Simulation summary

At the RPBE + defect scattering theory level, Cl on Al's site in Al5W in P6322 (the 2d Al site) (remark: not checked against measurements; only the initial slope, as a whole at.% may add far less) shows a direction-averaged residual resistivity per atomic percent in the dilute limit of 57.6 μΩ cm per at.%.

According to PBE0-D3(BJ), the gas-phase reaction Mg(acac)2(thf) → Mg(acac)2 + THF (acac: acetylacetonato, thf: tetrahydrofuran) (remark: not checked against measurements) has a bond dissociation energy at 298 K (as an enthalpy) of 50.3 kJ mol⁻¹ and an entropy of reaction, ΔS$_{rxn}$ (T = 298 K, P = 1 bar) of 162 J/(mol K).

According to HSE06-D3(BJ)//r²SCAN+rVV10, the etch step (*Si)3SiH + I(g) → (*Si)3Si• + HI(g) (I• taking H) on Si(111) surface with each topmost Si atom bonded to one H atom (in-plane cell area of 1.15 nm²) (remark: its k-points omit Γ, so the gap may be too wide; the saddle may be that of another motion) has a computed HOMO–LUMO gap of the thin slab at the transition state, including surface states of 1.47 eV.

At the ωB97M-V//ωB97X-D3(BJ) level, the dissociative attachment of a free electron to Al(CF$_3$)Cl$_2$ (gas phase, products Al(CF$_3$)Cl⁻ and Cl) (remark: not checked against measurements) shows an E$_{th}$ (thermochemical, 0 K) of 2.55 eV.

According to r²SCAN, an In atom (bonded to 6 O; 3.94 Å from the defect) at interstitial H (charge +1; as a hydroxyl; nearest metals Ga at 2.4 Å, Ga at 2.5 Å, Ga at 2.6 Å, Ga at 2.6 Å and In at 2.7 Å) in amorphous In-Ga-Zn-O (In:Ga:Zn = 1:4:1) (remark: such values missed their lab check, which had only other elements; a learned potential made the glass; the sign means little, as η is near 1) has a quadrupole coupling constant C_Q of ¹¹⁵In of 179 MHz and a η (EFG) of 0.98.

At the HSE06 + Boltzmann transport with a constant mean free path level, orthorhombic WP (r2SCAN-relaxed structure, b < a < c) (remark: the same calculation in r2SCAN missed its lab check; so anisotropic that a polycrystal's value can lie far from the mean) shows a 1/(e·abs(mean R$_H$)) at 295 K of 2.90 ×10²² cm⁻³ and a carrier Hall mobility normalised to a mean free path of 1 nm at 295 K of 1.16 cm² V⁻¹ s⁻¹.

At the B2GP-PLYP-D3(BJ)//ωB97X-D3(BJ) level, the gas-phase ion-pair formation e⁻ + Hf(NMe2)2(OiPr) → Hf(NMe2)(OiPr)⁺ + NMe2⁻ + e⁻ (remark: not checked against measurements) shows an E$_{th}$ (thermochemical, 0 K) of 9.04 eV.

At the harmonic transition-state theory on r²SCAN+rVV10//rev-vdW-DF2 level, the reaction Ru(cyclo[C(CHCH3)CHCHCHCH])* → Ru* + cyclo[C(CHCH3)CHCHCHCH]* on Al-terminated RuAl(100) (remark: the same calculation in rev-vdW-DF2 missed its lab check on barriers; DFT didn't follow the whole path; the saddle is mainly another motion than the bond's breaking) shows a log10(k$_f$/s⁻¹) at 200 °C of -0.4, a log10(k$_f$/s⁻¹) at 300 °C of 2.0, a log10(k$_f$/s⁻¹) at 400 °C of 3.7 and a log10(k$_{rev}$/s⁻¹) at 300 °C, per site at unit coverages of 8.4.

At the LAK + Landauer transport level, the hcp Ru(0001) / 2 atomic planes of rock-salt TiN(001) / hcp Ru(0001) junction (listed from the bottom up, matched at 16:11:16 surface cells, strained by up to 2.1%, each crystal's close-packed rows turned from the last one's by 4° then 4°) (remark: the same calculation in r2SCAN missed its lab check on sharp joins of pure metals; an idealized interface) shows a RA of 1.84 fΩ m², a ⟨R⟩, average electron reflection probability of 75.7 % and a Landauer G/A of 0.4124 ×10¹⁵ S/m².

At the rev-vdW-DF2//r²SCAN+rVV10 level, the reaction [C6H13S]* + HfCl4 → Cl* + [C6H13S]HfCl3 at a full inhibitor layer of hexanethiol (bound by HexSH + OH* → C6H13S* + H2O; 4.2 per nm²), less one molecule per cell, on amorphous HfO$_2$ surface bearing 6.7 OH groups per nm² (supercell area of 1.19 nm²) (remark: not checked against measurements; a lower path may exist; from a constrained structure, not a true saddle; one patch of a glass that a learned potential made; the products lie above the transition state; the top may be a constrained point on the way into the layer) shows a TS energy relative to separated reactants of -0.30 eV.

According to scalar-relativistic CCSD(T), a single gas-phase pair of neutral Ag and Te atoms (energy: CM frame, scattering: classical, potential: repulsive part, state: lowest found) (remark: not checked against measurements) has a momentum-transport cross section for collisions at 100 eV of 5.38 Å² and a momentum-transport cross section for collisions at 300 eV of 3.56 Å².

According to ωB97M-V//r²SCAN+rVV10, acetic acid adsorbed on amorphous Si3N4 with 4.3 NH2 and 4.3 NH per nm² (adsorbed as the whole molecule, 0.86 per square nanometre) (remark: not checked against measurements; one small patch, and a learned potential made the glass; the surface is metastable, as it has a lower form) has an E$_{slab}$+ads − E$_{slab}$ − E$_{ads}$,free of -0.95 eV.

According to r²SCAN+SOC, TaRhGe in Pnma (r2SCAN structure, axes b < a < c) has a Fermi velocity averaged over the Fermi surface of 2.68 ×10⁵ m/s.

According to CCSD(T) with measured sublimation enthalpies and rev-vdW-DF2's formation energy of the solid, the reaction 3 MoH2Cp2(g) + 1/3 Si3H8(g) → Mo3Si(s) + 6 CpH(g) + 4/3 H2(g) has a ΔH_298K for the reaction of -1.77 eV.

At the HSE06 on r²SCAN geometries level, an O atom (bonded to 1 Ga and 2 Zn; 2.50 Å from the defect) at an O vacancy holding two H (charge 0; as two H on metals; the missing O was bonded to 1 In, 2 Ga and 1 Zn; nearest metals Ga at 1.8 Å, Ga at 2.1 Å, In at 2.1 Å, Zn at 2.6 Å and Zn at 3.6 Å) in amorphous In-Ga-Zn oxide (In:Ga:Zn = 1:2:1) (remark: such values missed their lab check; a learned potential made the glass) shows a ¹⁷O quadrupolar coupling constant C_Q of 4.54 MHz.

At the GGA-PBEsol level, SrAu$_2$Al$_2$ in P4/nmm (cell and coordinates from the r²SCAN meta-GGA) shows an a-axis ρ₀λ figure of merit in the constant-mean-free-path approximation of 10.9 ×10⁻¹⁶ Ω m², a c-axis ρ₀λ figure of merit in the constant-mean-free-path approximation of 32.5 ×10⁻¹⁶ Ω m² and a ρ×λ figure of merit (constant mean free path, from the isotropic average of the conductivity tensor) of 13.9 ×10⁻¹⁶ Ω m².

At the r²SCAN level, an O atom (bonded to 3 In; 1.88 Å from the defect) at interstitial H (charge +1; as a hydroxyl; nearest metals Ga at 2.4 Å, In at 2.5 Å, Ga at 2.5 Å, In at 2.6 Å and In at 3.3 Å) in amorphous In-Ga oxide (In:Ga = 3:1) (remark: such values missed their lab check; a learned potential made the glass) shows a ¹⁷O quadrupolar coupling constant C_Q of 3.95 MHz and a η (EFG) of 0.74.

At the transition-state theory on optB88-vdW//r²SCAN+rVV10 level, butyltrihydroxysilane adsorbed on model SiOCH: methylated a-SiO$_2$, 2.8 Si-CH$_3$ nm⁻², 1.4 OH nm⁻² (supercell area of 1.45 nm²) (remark: not checked against measurements; one patch of a glass that a learned potential made; the slab may have a lower form) shows an Arrhenius activation energy of molecular desorption at 250 °C of 1.26 eV, a common logarithm of k$_{des}$ in s⁻¹ for the molecularly adsorbed species leaving intact at 150 °C of 4.8, a common logarithm of k$_{des}$ in s⁻¹ for the molecularly adsorbed species leaving intact at 250 °C of 7.7, a common logarithm of k$_{des}$ in s⁻¹ for the molecularly adsorbed species leaving intact at 350 °C of 9.6 and a common logarithm of k$_{des}$ in s⁻¹ for the molecularly adsorbed species leaving intact at 450 °C of 11.0.

According to HSE06 on r²SCAN geometries, an O atom (bonded to 2 In and 2 Zn; 3.32 Å from the defect) at an O vacancy (charge 0; the missing O was bonded to 2 In, 1 Ga and 1 Zn; nearest metals Zn at 1.5 Å, In at 1.9 Å, Ga at 2.1 Å, In at 3.0 Å and Ga at 3.6 Å) in a-InGaZnO$_4$ (cooling rate 3 K/ps) (remark: such values missed their lab check; a learned potential made the glass; includes a lasting rearrangement of the glass) has a ¹⁷O quadrupolar coupling constant C_Q of 3.03 MHz.

At the RPBE//rev-vdW-DF2 level, SiH$_3$CH$_3$ adsorbed on the Si-terminated CoSi$_2$(111) surface (remark: the same calculation in rev-vdW-DF2 missed its lab check) shows a chemisorption or physisorption energy (negative if bound) of 0.14 eV and a formation energy w.r.t. CH$_4$(g) + SiH$_4$(g) + H$_2$(g) of 0.46 eV.

At the HSE06 ΔSCF level, a Si atom (bonded to 1 H at 1.49 Å and 3 Si at 2.36 to 2.39 Å; bonded to the added H; 2.5 Å into the Si from the interface) at a regular Si-Si bond with added 2 H (charge 0; 1.3 Å into the Si from the interface) in a stack of SiO2 on Si(001) (model 2) (remark: atoms' shifts narrowly missed their lab check; one small model of the interface; atoms move off their sites; the named bond stays whole, and another breaks; the frozen core made Si's shifts 12% too large in test molecules) shows a defect-induced shift in the Si 2p binding energy of the same atom of 0.09 eV.

At the scalar-relativistic r²SCAN level, a single gas-phase pair of neutral Al and Ar atoms (lowest electronic state found, head-on collision, vs. center-of-mass energy) (remark: not checked against measurements) shows a distance of closest approach r$_0$ at E = 1 eV of 2.207 Å, a distance of closest approach r$_0$ at E = 3 eV of 1.861 Å, a distance of closest approach r$_0$ at E = 10 eV of 1.524 Å, a distance of closest approach r$_0$ at E = 30 eV of 1.243 Å, a distance of closest approach r$_0$ at E = 100 eV of 0.919 Å and a distance of closest approach r$_0$ at E = 300 eV of 0.635 Å.

According to harmonic transition-state theory on r²SCAN+rVV10//rev-vdW-DF2, the reaction Ru(acac)3* → Ru(CH3C(O)CHC(CH2)O)(acac)2* + H* on Ru(0001) precovered with 3.8 NH per nm² (1.59 nm² cell, acac: acetylacetonate) (remark: the same calculation in rev-vdW-DF2 missed its lab check on clean surfaces' barriers; any barrier to entering the layer is left out; may be too fast, as any rise to the separated fragments isn't counted) has a base-10 logarithm of the reaction probability per incident gas molecule at 300 °C, if not blocked by the layer of 0.0.

At the HSE06 on r²SCAN geometries level, an O atom (bonded to 3 Zn at 1.88 to 1.91 Å) in amorphous In-Ga-Zn-O (In:Ga:Zn = 1:1:2) (pristine, quenched model 2) (remark: such values missed their lab check; a learned potential made the glass) shows a ¹⁷O quadrupolar coupling constant C_Q of 4.94 MHz.

According to HSE06 on r²SCAN geometries, an O atom (neighbours Ga at 1.86 Å (which has 4 O), Zn at 1.96 Å (3 O), In at 2.09 Å (5 O); 2.67 Å from the defect) at an O vacancy (charge +1; the missing O was bonded to 1 In and 2 Zn; nearest metals Zn at 1.6 Å, Zn at 1.7 Å, Zn at 2.7 Å, In at 3.0 Å and In at 3.1 Å) in amorphous In-Ga-Zn-O (In:Ga:Zn = 1:1:4) (remark: not checked against measurements; a learned potential made the glass; it may ionize in a larger cell; this form is never the stable one in HSE06) has an A$_{iso}$(¹⁷O) of -31.8 MHz, a principal value of A(¹⁷O) with the smallest magnitude of -24.0 MHz, a ¹⁷O hyperfine coupling A$_{yy}$ (intermediate-magnitude principal value) of -24.3 MHz and a largest-magnitude principal value of the ¹⁷O hyperfine tensor of -47.1 MHz.

According to r²SCAN+rVV10//rev-vdW-DF2, AlH(CH$_3$)$_2$ adsorbed on the Al-terminated Al$_3$Ti(110) surface (remark: the same calculation in rev-vdW-DF2 missed its lab check; some starts fell apart, so it may be short-lived) has a chemisorption or physisorption energy (negative if bound) of -1.70 eV and a formation energy E$_f$ with respect to solid aluminum and gaseous CH$_4$ and H$_2$ of 0.25 eV.

At the HSE level, LaAuSn in P6$_3$mc (cell and coordinates from the r²SCAN meta-GGA) (remark: its Fermi surface is small, so slight doping could change this greatly) shows an a-axis ρ₀λ figure of merit in the constant-mean-free-path approximation of 190 ×10⁻¹⁶ Ω m², a c-axis ρ₀λ figure of merit in the constant-mean-free-path approximation of 398 ×10⁻¹⁶ Ω m² and a ρ×λ figure of merit (constant mean free path, from the isotropic average of the conductivity tensor) of 230 ×10⁻¹⁶ Ω m².

At the r²SCAN+rVV10 level, the etch step *Ga + *AsH2 + HCl(g) → *Ga-Cl + AsH3(g) (HCl turning AsH2 into AsH3; once the site has reacted with 1 HCl) on GaAs(110), with one OH on each top Ga and one H on each top As (cell area 1.35 nm²) (remark: the saddle covers only a later part of the step; the surface is metastable, as it has a lower form) shows a TS Bader partial charge on the reacting As atom of 0.62 e, a TS Bader partial charge on the reacting Cl atom of -0.71 e and a TS Bader partial charge on the reacting H atom of 0.03 e.

According to r²SCAN on r²SCAN+rVV10 geometries, an N atom (in C6H18HfN3; bonded to 2 C and Hf; one of 3 alike) of the adsorbed product of the step Si-H* + Hf(NMe2)4 → Si-Hf(NMe2)3* + HNMe2 on Si$_{0.5}$Ge$_{0.5}$(100)(2×1) surface with one hydrogen atom bonded to each end of every dimer (coverage 0.82 × 10¹⁴ cm⁻²) (remark: one random arrangement of the alloy; the product may have lower forms) has a Q$_{Bader}$ of N (ground state) of -1.31 e, a net Bader charge of the core-ionized nitrogen atom, core-hole charge included of -1.20 e, a number of electrons gained by the adsorbate on core-hole formation from Bader analysis, which overestimates the charge transfer of 0.20 and a full span of initial-state N 1s XPS shifts within the set of like atoms (highest − lowest) of 0.08 eV.

According to r²SCAN, an O vacancy with added H near the interface of amorphous HfO2 on amorphous InGaZnO4 (1.0 Å into the amorphous InGaZnO4 from interface 1) (remark: one site in one model; includes a wider rearrangement of the stack; a lower structure may be missing; the passivant doesn't stay bonded at the defect; not checked against measurements) has a ΔE of the passivation reaction with H$_2$ molecules as reference, E$_F$ = midgap of a-InGaZnO$_4$ (ΔE < 0 exothermic) of -1.79 eV.

At the HSE06 on r²SCAN geometries level, an O atom (bonded to 2 In and 1 Ga at 1.79 to 2.16 Å) in amorphous In-Ga-Zn-O (In:Ga:Zn = 4:2:3) (pristine, quenched model 1) (remark: such values missed their lab check; a learned potential made the glass; the sign means little, as η is near 1) shows a ¹⁷O quadrupolar coupling constant C_Q of -3.41 MHz.

At the ωB97M-V//r²SCAN+rVV10 level, the reaction Hf(NMe2)* + F* + Ga(NMe2)3(g) → Hf(NMe2)2* + GaF(NMe2)2(g) at a top Hf atom (originally bonded to 6 F) on amorphous HfF$_4$ (cell area 1.39 nm²) (remark: not checked against measurements; one site of one small amorphous model) shows a reaction energy ΔE for taking up the ligand of 0.45 eV.